Simulation summary

Within PBEsol ΔSCF on r2SCAN+rVV10 geometries, a surface Al atom (bonded to H and 3 N; 0.1 Å above the adsorbate-free surface's top heavy atom; one of 2 alike) beside reacted Si2H6 (split into H4Si2 (on N) and 2 × H (on Al)) on bare AlN(10-10) (coverage 1.08 per nm²) (remark: its lab check passed, but had no case like this; other products may be lower) is found to have a core-level Al 2p3/2 binding-energy shift (relative to the substrate's own line) of 0.33 eV.

C_{As}-v_{As} in zinc-blende AsGa [F-43m] (overall spin moment 0 μB when the defect charge is +2, 1 μB when it is +1) was studied in HSE (remark: one charge is never the lowest (negative U); such energies were too low in their lab check), where its vertical emission energy if radiative (electron capture at charge +2) equals 0.53 eV and its vertical photoionization energy (hole release from charge +2) equals 0.82 eV.

Within B2GP-PLYP-D3(BJ)//ωB97X-D3(BJ), gaseous Mo(EtCp)2 (name: bis(ethylcyclopentadienyl)molybdenum) (remark: this method's mean absolute error is over its lab check's limit) is found to have an adiabatic electron affinity of 0.79 eV.

Randomly placed Al atoms on Y sites in Al3Y [P6_3/mmc] (6.2 defects per 100 lattice sites, i.e. 25% of the Y sublattice, static lattice, directionally averaged) was studied in LDA + Kubo-Greenwood on PBEsol geometries (remark: over 15% unsure, as the sampled cells differ), where its residual resistivity equals 57.4 μΩ cm and its residual resistivity per defect concentration equals 9.2 μΩ cm per % of sites.

A surface O atom (bonded to H and 3 Al; donating an H bond to Cl; 0.1 Å above the adsorbate-free surface's top heavy atom) beside reacted HCl (split into Cl (on Al) and H (on O)) on bare (1-102) surface of α-Al2O3 (at a coverage of 0.82/nm²) was studied in PBEsol ΔSCF on r2SCAN+rVV10 geometries (remark: its lab check passed, but had no case like this; other products may be lower), where its core-level O 1s binding energy (from the vacuum level of the adsorbate-free surface, calibrated to one measured line) equals 537.77 eV and its core-level O 1s binding-energy shift (relative to the substrate's own line) equals 1.65 eV.

Within HSE, Sb on C's site in C [Fd-3m] (charge 0, spin 1/2, about C3v symmetry, nucleus: Sb with 7 C at 1.87 to 2.58 Å, part of the defect and with the most spin) (remark: the cell is far too small for this state) is found to have a quadrupole coupling eQVzz/h of ¹²¹Sb of 45.9 MHz, a field-gradient asymmetry η of 0.00, a net spin on the atom (in its Voronoi cell) of 0.055 electrons, a net s spin on the atom (in its PAW sphere) of 0.002 electrons, a net p spin on the atom (in its PAW sphere) of 0.033 electrons and a net d spin on the atom (in its PAW sphere) of 0.021 electrons.

the TaI5 + TiCl4 → TaClI4 + TiCl3I TS (ligand exchange, gas phase) (S = 0 pathway, step 2 of 2) was studied in ωB97X-D3(BJ), where its Ti-I distance (bond that the reaction forms) equals 2.72 Å and its Ti-I Mayer bond order (bond that the reaction forms) equals 0.78.

gaseous IrOCl4 (name: tetrachlorooxoiridium) was studied in G0W0@ωB97X-D3(BJ)//ωB97X-D3(BJ) (remark: not checked against measurements), where its binding energy of occupied level 13 (counted from the highest, with levels of like energy grouped) equals 15.9 eV, its binding energy of occupied level 14 (counted from the highest, with levels of like energy grouped) equals 16.2 eV, its binding energy of occupied level 15 (counted from the highest, with levels of like energy grouped) equals 17.0 eV, its binding energy of occupied level 16 (counted from the highest, with levels of like energy grouped) equals 17.1 eV, its binding energy of occupied level 17 (counted from the highest, with levels of like energy grouped) equals 17.3 eV and its binding energy of occupied level 18 (counted from the highest, with levels of like energy grouped) equals 17.5 eV.